Computed values

## CCF* → CF* + C* on Ir(100)
harmonic transition-state theory on RPBE//rev-vdW-DF2 results
log₁₀ of the forward rate constant k_f (s⁻¹) at 200 °C: 2.9
log₁₀ of the forward rate constant k_f (s⁻¹) at 300 °C: 4.7
log₁₀ of the forward rate constant k_f (s⁻¹) at 400 °C: 6.0
log10 of the site-normalized backward rate constant in s⁻¹ at unit coverages, 300 °C: -2.5

## reaction Hf(NH2)(Cp)* → Hf(Cp)* + NH2* on Hf/N-terminated HfN(100)
harmonic transition-state theory on RPBE//rev-vdW-DF2 results
log₁₀ of the forward rate constant k_f (s⁻¹) at 200 °C: -2.3
log₁₀ of the forward rate constant k_f (s⁻¹) at 300 °C: 0.3
log₁₀ of the forward rate constant k_f (s⁻¹) at 400 °C: 2.2
log10 of the site-normalized backward rate constant in s⁻¹ at unit coverages, 300 °C: 7.7

## reaction Al(EtCp)(CH3)* → Al(CH3)* + (EtCp)* on Al/Ir-terminated IrAl(110)
harmonic transition-state theory on r2SCAN+rVV10//rev-vdW-DF2 results
remark: the same calculation in rev-vdW-DF2 missed its lab check on barriers; an adsorbate's ring lies on the surface, and has nearly left its metal
log₁₀ of the forward rate constant k_f (s⁻¹) at 200 °C: 8.8
log₁₀ of the forward rate constant k_f (s⁻¹) at 300 °C: 9.6
log₁₀ of the forward rate constant k_f (s⁻¹) at 400 °C: 10.1

## reaction SiCl₄* → SiCl₃* + Cl* on Si-terminated CoSi₂(111) precovered with 3.4 acac per nm², 1.49 nm² cell, acac: acetylacetonate
harmonic transition-state theory on RPBE//rev-vdW-DF2 results
remark: the surface itself rearranges; the layer rearranges into a lower form than its reference; the layer has a lower arrangement that the search missed; the barrier may be too high, as the path starts above the reactants' lowest state; counts from the reactant's rearranged layer; the top may be too high, as its layer is in a higher form than the reactant's; the barrier may be too low, as DFT didn't follow the whole path; may be too fast, as any rise to the separated fragments isn't counted; the reactant is unbound in this method, so this means little
log₁₀ of the forward rate constant k_f (s⁻¹) at 200 °C: -6.8
log₁₀ of the forward rate constant k_f (s⁻¹) at 300 °C: -3.3
log₁₀ of the forward rate constant k_f (s⁻¹) at 400 °C: -0.8

## reaction Ni(CH2CHCH2)(Cp)* → Ni(CH2CHCH)(Cp)* + H* on Al-terminated Ni2Al3(10-11)
harmonic transition-state theory on RPBE//rev-vdW-DF2 results
remark: the barrier may be too low, as DFT didn't follow the whole path
log₁₀ of the forward rate constant k_f (s⁻¹) at 200 °C: 7.2
log₁₀ of the forward rate constant k_f (s⁻¹) at 300 °C: 8.3
log₁₀ of the forward rate constant k_f (s⁻¹) at 400 °C: 9.0
log10 of the site-normalized backward rate constant in s⁻¹ at unit coverages, 300 °C: -8.5
log10 of the reactive uptake coefficient per gas-surface collision at T = 300 °C: -6.0

## the reaction C2H5* → C2H4* + H* on Si-terminated HfSi(210) (axes b < c < a)
harmonic transition-state theory on RPBE//rev-vdW-DF2 results
log₁₀ of the forward rate constant k_f (s⁻¹) at 200 °C: 8.6
log₁₀ of the forward rate constant k_f (s⁻¹) at 300 °C: 9.4
log₁₀ of the forward rate constant k_f (s⁻¹) at 400 °C: 10.0
log10 of the site-normalized backward rate constant in s⁻¹ at unit coverages, 300 °C: 9.8

## the reaction Mo(CH3)F5* → MoF5* + CH3* on Mo(111)
harmonic transition-state theory on rev-vdW-DF2 results
remark: this method missed its lab check on barriers; a lower path, on which other bonds change too, may exist; only an estimate, as no saddle converged
log₁₀ of the forward rate constant k_f (s⁻¹) at 200 °C: 1.3
log₁₀ of the forward rate constant k_f (s⁻¹) at 300 °C: 3.3
log₁₀ of the forward rate constant k_f (s⁻¹) at 400 °C: 4.7
log10 of the site-normalized backward rate constant in s⁻¹ at unit coverages, 300 °C: -5.7

## RhCl(CO)₂* ⟶ RhCl(CO)* + CO* on Al/Rh-terminated RhAl(110) with an H areal density of 11.9 atoms per nm², surface cell area 1.01 nm²
harmonic transition-state theory on rev-vdW-DF2 results
remark: this method missed its lab check on clean surfaces' barriers; the saddle has no imaginary mode on a rigid slab; may be too fast, as any rise to the separated fragments isn't counted
log₁₀ of the forward rate constant k_f (s⁻¹) at 200 °C: 2.9
log₁₀ of the forward rate constant k_f (s⁻¹) at 300 °C: 4.7
log₁₀ of the forward rate constant k_f (s⁻¹) at 400 °C: 5.9
log10(reaction probability per collision from the gas) at 300 °C, site blocking by the layer ignored: 0.0

## reaction Si2Cl6* → SiCl2SiCl3* + Cl* on Si-terminated IrSi(011) (axes b < a < c) precovered with 2.5 CH2CHCH2 per nm², surface cell area 1.57 nm²
harmonic transition-state theory on optB88-vdW//rev-vdW-DF2 results
remark: the same calculation in rev-vdW-DF2 missed its lab check on clean surfaces' barriers; the barrier may be too high, as the path starts above the reactants' lowest state; may be too fast, as any rise to the separated fragments isn't counted
log₁₀ of the forward rate constant k_f (s⁻¹) at 200 °C: -1.2
log₁₀ of the forward rate constant k_f (s⁻¹) at 300 °C: 1.2
log₁₀ of the forward rate constant k_f (s⁻¹) at 400 °C: 2.8
log10(reaction probability per collision from the gas) at 300 °C, site blocking by the layer ignored: -10.0

## surface step Al(CH₃)₂* + RuCl₄* → Al(CH₃)₂Cl* + RuCl₃* on the Al/Ru-terminated (110) face of RuAl
harmonic transition-state theory on RPBE//rev-vdW-DF2 results
log10 of the forward rate constant in s⁻¹ at 200 °C, per site at unit coverages: 3.5
log10 of the forward rate constant in s⁻¹ at 300 °C, per site at unit coverages: 5.1
log10 of the forward rate constant in s⁻¹ at 400 °C, per site at unit coverages: 6.2
log10 of the site-normalized backward rate constant in s⁻¹ at unit coverages, 300 °C: 8.7

## the reaction Al(N(CH3)2)3* → Al(N(CH3)2)2* + N(CH3)2* on Al/Sc-terminated Al3Sc(111) precovered with 5.4 I per nm², 2.03 nm² cell
harmonic transition-state theory on r2SCAN+rVV10//rev-vdW-DF2 results
remark: the same calculation in rev-vdW-DF2 missed its lab check on clean surfaces' barriers; the surface itself rearranges; may be too fast, as any rise to the separated fragments isn't counted
log₁₀ of the forward rate constant k_f (s⁻¹) at 200 °C: 3.9
log₁₀ of the forward rate constant k_f (s⁻¹) at 300 °C: 5.8
log₁₀ of the forward rate constant k_f (s⁻¹) at 400 °C: 7.2

## surface decomposition of CH₂NH* to CHNH* + H* on the Al termination of NiAl(100)
harmonic transition-state theory on r2SCAN+rVV10//rev-vdW-DF2 results
remark: the same calculation in rev-vdW-DF2 missed its lab check on barriers
log₁₀ of the forward rate constant k_f (s⁻¹) at 200 °C: 5.9
log₁₀ of the forward rate constant k_f (s⁻¹) at 300 °C: 7.2
log₁₀ of the forward rate constant k_f (s⁻¹) at 400 °C: 8.2
log10 of the site-normalized backward rate constant in s⁻¹ at unit coverages, 300 °C: 3.9
log10 of the reactive uptake coefficient per gas-surface collision at T = 300 °C: 0.0

## reaction Rh(cod)(Cp)* + O* → Rh(cyclo[CH2CH2CHCHCH2CHCHCH])(Cp)* + OH* on Rh(211) precovered with 7.9 O per nm², 1.78 nm² cell, cod: 1,5-cyclooctadiene
harmonic transition-state theory on optB88-vdW//rev-vdW-DF2 results
remark: the same calculation in rev-vdW-DF2 missed its lab check on clean surfaces' barriers; the surface itself rearranges; the layer rearranges into a higher form than its reference, and a lower one may exist; an adsorbate's ring lies on the surface, and has nearly left its metal; the barrier may be too high, as the path starts above the reactants' lowest state; may be too fast, as any rise to the separated fragments isn't counted
log10 of the forward rate constant in s⁻¹ at 200 °C, per site at unit coverages: 5.5
log10 of the forward rate constant in s⁻¹ at 300 °C, per site at unit coverages: 7.2
log10 of the forward rate constant in s⁻¹ at 400 °C, per site at unit coverages: 8.4

## reaction AlH2(Cp)* → AlH2* + (Cp)* on Al/Cu-terminated η2-CuAl(001) (axes b < c < a)
harmonic transition-state theory on rev-vdW-DF2 results
remark: this method missed its lab check on barriers; the saddle has no imaginary mode on a rigid slab
log₁₀ of the forward rate constant k_f (s⁻¹) at 200 °C: 7.2
log₁₀ of the forward rate constant k_f (s⁻¹) at 300 °C: 8.0
log₁₀ of the forward rate constant k_f (s⁻¹) at 400 °C: 8.6
log10 of the site-normalized backward rate constant in s⁻¹ at unit coverages, 300 °C: 6.7
log10 of the reactive uptake coefficient per gas-surface collision at T = 300 °C: 0.0

## the reaction Pt(CH3)2(CO)2* → Pt(CH2)(CH3)(CO)2* + H* on Pt(111)
harmonic transition-state theory on rev-vdW-DF2 results
remark: this method missed its lab check on barriers
log₁₀ of the forward rate constant k_f (s⁻¹) at 200 °C: 4.7
log₁₀ of the forward rate constant k_f (s⁻¹) at 300 °C: 6.1
log₁₀ of the forward rate constant k_f (s⁻¹) at 400 °C: 7.1
log10 of the reactive uptake coefficient per gas-surface collision at T = 300 °C: 0.0

## AlH(CH₃)₂_ads + CuI_ads → AlH(CH₃)₂I_ads + Cu_ads on mixed Al/Cu-terminated θ-CuAl₂(101)
harmonic transition-state theory on r2SCAN+rVV10//rev-vdW-DF2 results
remark: the same calculation in rev-vdW-DF2 missed its lab check on barriers
log10 of the forward rate constant in s⁻¹ at 200 °C, per site at unit coverages: 3.0
log10 of the forward rate constant in s⁻¹ at 300 °C, per site at unit coverages: 4.7
log10 of the forward rate constant in s⁻¹ at 400 °C, per site at unit coverages: 5.8

## elementary step MoF₆(ads) + SiI₃(ads) → MoF₅(ads) + SiFI₃(ads) on Mo/Si-terminated tetragonal MoSi₂(110)
harmonic transition-state theory on RPBE//rev-vdW-DF2 results
remark: the path may rise further; only an estimate, as no saddle converged
log10 of the forward rate constant in s⁻¹ at 200 °C, per site at unit coverages: 4.0
log10 of the forward rate constant in s⁻¹ at 300 °C, per site at unit coverages: 5.6
log10 of the forward rate constant in s⁻¹ at 400 °C, per site at unit coverages: 6.7
log10 of the site-normalized backward rate constant in s⁻¹ at unit coverages, 300 °C: -5.6

## the reaction Ru(cyclo[CH2CHCHCHCHCH])(CO)3* → Ru(CO)3* + cyclo[CH2CHCHCHCHCH]* on Ru(10-15)
harmonic transition-state theory on RPBE//rev-vdW-DF2 results
remark: an adsorbate's ring lies on the surface, and has nearly left its metal
log₁₀ of the forward rate constant k_f (s⁻¹) at 200 °C: 10.8
log₁₀ of the forward rate constant k_f (s⁻¹) at 300 °C: 11.2
log₁₀ of the forward rate constant k_f (s⁻¹) at 400 °C: 11.5

## bond scission in TiBr₄* yielding TiBr₃* + Br* on Al-terminated Al₃Ti(110) after adsorption of an additional 17.1 Al atoms nm⁻², surface cell area 1.4 nm²
harmonic transition-state theory on r2SCAN+rVV10//rev-vdW-DF2 results
remark: the same calculation in rev-vdW-DF2 missed its lab check on clean surfaces' barriers; DFT didn't follow the whole path; may be too fast, as any rise to the separated fragments isn't counted
log₁₀ of the forward rate constant k_f (s⁻¹) at 200 °C: 11.6
log₁₀ of the forward rate constant k_f (s⁻¹) at 300 °C: 11.8
log₁₀ of the forward rate constant k_f (s⁻¹) at 400 °C: 11.8
log10 of the reactive uptake coefficient per gas-surface collision at T = 300 °C: 0.0

## reaction SiH3Cl* → SiH3* + Cl* on Si-terminated PtSi(011) (axes b < a < c) precovered with 3.8 CH2CHCH2 per nm², surface cell area 1.58 nm²
harmonic transition-state theory on optB88-vdW//rev-vdW-DF2 results
remark: the same calculation in rev-vdW-DF2 missed its lab check on clean surfaces' barriers; the barrier may be too high, as the path starts above the reactants' lowest state
log₁₀ of the forward rate constant k_f (s⁻¹) at 200 °C: 0.9
log₁₀ of the forward rate constant k_f (s⁻¹) at 300 °C: 2.7
log₁₀ of the forward rate constant k_f (s⁻¹) at 400 °C: 4.0
log10 of the site-normalized backward rate constant in s⁻¹ at unit coverages, 300 °C: -4.4
log10(reaction probability per collision from the gas) at 300 °C, site blocking by the layer ignored: -8.3

## CHNH* → CNH* + H* step on Al-terminated D0₂₃-ZrAl₃(110)
harmonic transition-state theory on optB88-vdW//rev-vdW-DF2 results
remark: the same calculation in rev-vdW-DF2 missed its lab check on barriers; a much lower path may exist
log₁₀ of the forward rate constant k_f (s⁻¹) at 200 °C: -0.2
log₁₀ of the forward rate constant k_f (s⁻¹) at 300 °C: 2.2
log₁₀ of the forward rate constant k_f (s⁻¹) at 400 °C: 3.9
log10 of the site-normalized backward rate constant in s⁻¹ at unit coverages, 300 °C: 7.4

## elementary step ZrF₃* → ZrF₂* + F* on the Si-terminated ZrSi₂(021) surface, axes c < a < b
harmonic transition-state theory on RPBE//rev-vdW-DF2 results
log₁₀ of the forward rate constant k_f (s⁻¹) at 200 °C: 3.6
log₁₀ of the forward rate constant k_f (s⁻¹) at 300 °C: 5.3
log₁₀ of the forward rate constant k_f (s⁻¹) at 400 °C: 6.4
log10 of the site-normalized backward rate constant in s⁻¹ at unit coverages, 300 °C: 7.3

## adsorbed SiHCl₃ → adsorbed SiCl₃ + adsorbed H on Co/Si-terminated CoSi(100) bearing 0.6 iPr-dad ligands per nm², 1.56 nm² cell, iPr-dad: 1,4-diisopropyl-1,4-diazabutadiene
harmonic transition-state theory on rev-vdW-DF2 results
remark: this method missed its lab check on clean surfaces' barriers; may be too fast, as any rise to the separated fragments isn't counted
log₁₀ of the forward rate constant k_f (s⁻¹) at 200 °C: 10.9
log₁₀ of the forward rate constant k_f (s⁻¹) at 300 °C: 11.3
log₁₀ of the forward rate constant k_f (s⁻¹) at 400 °C: 11.6
log10(reaction probability per collision from the gas) at 300 °C, site blocking by the layer ignored: 0.0

## reaction Ti(C6H6)2* → Ti(cyclo[CCHCHCHCHCH])(C6H6)* + H* on Si-terminated C54-TiSi2(111) precovered with 7.7 CH3 per nm², surface cell area 1.82 nm²
harmonic transition-state theory on RPBE//rev-vdW-DF2 results
remark: the surface itself rearranges; the layer rearranges into a higher form than its reference, and a lower one may exist; the barrier may be too low, as DFT didn't follow the whole path; may be too fast, as any rise to the separated fragments isn't counted; the reactant is unbound in this method, so this means little
log₁₀ of the forward rate constant k_f (s⁻¹) at 200 °C: -31.5
log₁₀ of the forward rate constant k_f (s⁻¹) at 300 °C: -24.1
log₁₀ of the forward rate constant k_f (s⁻¹) at 400 °C: -18.8

## reaction Ni(CH2CHCH2)(Cp)* → Ni(Cp)* + CH2CHCH2* on Ni/Si-terminated NiSi(111) precovered with 2.6 N(CH3)2 per nm², surface cell area 1.16 nm²
harmonic transition-state theory on rev-vdW-DF2 results
remark: this method missed its lab check on clean surfaces' barriers; the layer rearranges into a higher form than its reference, and a lower one may exist; the barrier may be too high, as the path starts above the reactants' lowest state; may be too fast, as any rise to the separated fragments isn't counted
log₁₀ of the forward rate constant k_f (s⁻¹) at 200 °C: 3.3
log₁₀ of the forward rate constant k_f (s⁻¹) at 300 °C: 5.1
log₁₀ of the forward rate constant k_f (s⁻¹) at 400 °C: 6.4

## surface step Co(CO)₄* + O* → Co(CO)₃* + CO₂* on the (0001) face of cobalt
harmonic transition-state theory on optB88-vdW//rev-vdW-DF2 results
remark: the same calculation in rev-vdW-DF2 missed its lab check on barriers; a ligand is bound by another atom than usual; a lower path, on which other bonds change too, may exist; only an estimate, as no saddle converged
log10 of the forward rate constant in s⁻¹ at 200 °C, per site at unit coverages: -9.8
log10 of the forward rate constant in s⁻¹ at 300 °C, per site at unit coverages: -5.8
log10 of the forward rate constant in s⁻¹ at 400 °C, per site at unit coverages: -3.0
log10 of the site-normalized backward rate constant in s⁻¹ at unit coverages, 300 °C: 0.2